DFT results

LDA run on 1T-cobalt ditelluride (remark: doubtful: it includes the strain energy of another functional's geometry) finished: energy relative to the Pnnm phase = -7.81 meV per atom
WC run on InSe (Pnma) (remark: doubtful: it includes the strain energy of another functional's geometry) finished: energy relative to the Pnnm phase = 102.1 meV per atom
PET-OMat-S (machine-learned potential) run on Al2SiO5 (C2/c) finished: energy relative to the Pnnm phase = 101.2 meV per atom
MACE-MPA-0 (machine-learned potential) run on indium(II) sulfide (InS) (Pnnm), initial structure: P21/c finished: energy relative to the Pnnm phase = 0.00 meV per atom
GGA-PBE run on iron ditelluride (FeTe2) (P-3m1) (remark: doubtful: it includes the strain energy of another functional's geometry) finished: energy relative to the Pnnm phase = 125.4 meV per atom
MACE-MPA-0+D3(BJ) (machine-learned potential) run on P2TeO8 (Pnnm), initial structure: P21/c finished: energy relative to the Pnnm phase = 0.00 meV per atom
r²SCAN run on manganese disulphide (MnS2) (Pa-3) (remark: doubtful: it includes the strain energy of another functional's geometry) finished: energy relative to the Pnnm phase = 46.18 meV per atom
PET-OMat-S (machine-learned potential) run on cadmium dichloride (CdCl2) (Pbcn) finished: energy relative to the Pnnm phase = 5.02 meV per atom
r2SCAN+D3(BJ) run on fluorite-type strontium dichloride finished: energy relative to the Pnnm phase = -62.04 meV per atom
LDA run on AgAs2 (I4/mmm) (remark: doubtful: it includes the strain energy of another functional's geometry) finished: energy relative to the Pnnm phase = 49.93 meV per atom